First-principles data

Task: estimate the DFT (PBE) result for Hf3Nb4 intermetallic in Fmm2 (-1% uniaxial deformation along [010]).
Answer: density of states N(E) averaged over approximately EF ± 0.2 eV 1.560 states/eV per atom, E_strain 0.998 meV per atom and applied uniaxial stress (σ > 0 for tension) -1.088 GPa

Q: What does PET-OMAD-S (machine-learned potential) give for NbN in P-62m?
A: The total energy with respect to the WC structure type is 57.95 meV per atom.